Calculated properties

Task: estimate the r2SCAN meta-GGA result for the (10$\bar{1}$0) face of intermetallic Rh$_2$Co in P$\bar{3}$m1 (film 4.6 angstroms in thickness).
Answer: mean distance to the nearest neighbour 2.487 Å, distance between the film's outermost nuclei 3.580 Å and shortest distance between two atoms 2.353 Å

Q: What does r2SCAN meta-GGA give for the (100) face of intermetallic Fe$_4$Ni$_5$ in I4/mmm (film 11.3 angstroms in thickness)?
A: The mean distance to the nearest neighbour is 2.432 Å, the distance between the film's outermost nuclei is 10.16 Å and the shortest distance between two atoms is 2.385 Å.

Task: estimate the r2SCAN meta-GGA result for the (110) surface of Ti3SiO in Cmcm (11.9 Å film).
Answer: mean distance to the nearest neighbour 2.154 Å, distance between the film's outermost nuclei 11.02 Å and shortest distance between two atoms 1.995 Å

Task: estimate the DFT (PBEsol) result for a (100) film of CaSn4Se6 (about 9 Å thick (on the ordered crystal's own axes), with Te for the outermost Se).
Answer: mean distance to the nearest neighbour 2.768 Å, height between the outermost atoms 7.474 Å and distance from a replaced site to the nearest atom of the rest of the film 3.036 Å

Task: estimate the r2SCAN meta-GGA result for the (110) face of intermetallic MgZrPd$_2$ in Fm$\bar{3}$m (film 4.6 angstroms in thickness).
Answer: mean distance to the nearest neighbour 2.652 Å, distance between the film's outermost nuclei 2.661 Å and shortest distance between two atoms 2.600 Å

Task: estimate the HSE06+D3 result for a two-dimensional crystal of Mo$_2$SSe$_2$Te in Cm (layer count 1).
Answer: mean distance to the nearest neighbour 2.478 Å, height between the outermost atoms 3.495 Å, lattice constant a 3.288 Å and lattice constant b 5.681 Å

Task: estimate the DFT (PBEsol) result for a slab model of the (001) surface of intermetallic Ta$_2$Pt$_4$Ni$_3$ (film thickness ~8 Å, plane indexed on the ordered lattice, Cu replacing the outermost Ni atoms).
Answer: mean distance to the nearest neighbour 2.646 Å, height between the outermost atoms 6.692 Å and distance from a replaced site to the nearest atom of the rest of the film 2.650 Å

Task: estimate the r2SCAN meta-GGA result for the (11$\bar{2}$0) face of Zn$_2$Hg$_2$S$_3$Te in P3m1 (film 8.1 angstroms in thickness).
Answer: mean distance to the nearest neighbour 2.396 Å, distance between the film's outermost nuclei 7.704 Å and shortest distance between two atoms 2.259 Å

Q: What does DFT (PBEsol) give for a slab model of the (110) surface of strontium manganese zirconium nitride SrMnZrN$_3$ (film thickness ~9 Å, plane indexed on the ordered lattice, Ca replacing the outermost Sr atoms)?
A: The mean distance to the nearest neighbour is 1.998 Å, the height between the outermost atoms is 8.297 Å and the distance from a replaced site to the nearest atom of the rest of the film is 2.349 Å.

Q: What does r2SCAN meta-GGA give for the (010) surface of CuGeNO in Pmc21 (13.5 Å film)?
A: The mean distance to the nearest neighbour is 1.826 Å, the distance between the film's outermost nuclei is 10.58 Å and the shortest distance between two atoms is 1.766 Å.

Task: estimate the r2SCAN meta-GGA result for the (100) face of RaLi$_2$SiS$_4$ in I$\bar{4}$2m (film 13.2 angstroms in thickness).
Answer: mean distance to the nearest neighbour 2.354 Å, distance between the film's outermost nuclei 12.53 Å and shortest distance between two atoms 2.103 Å

Task: estimate the HSE06 hybrid DFT result for the (010) face of CaCs$_2$ClI$_3$ in Immm (film 12.1 angstroms in thickness).
Answer: mean distance to the nearest neighbour 3.202 Å, distance between the film's outermost nuclei 9.968 Å and shortest distance between two atoms 2.706 Å